DFT results

PET-OMAD-S (machine-learned potential) run on C₂Co₆GeZn (space group P4/mmm), -1.6% biaxial strain in the (001) plane finished: atomic volume = 9.8 Å3/atom
RPBE run on HgMgSeTe (space group R3m) finished: ΔHf = -0.66 eV atom⁻¹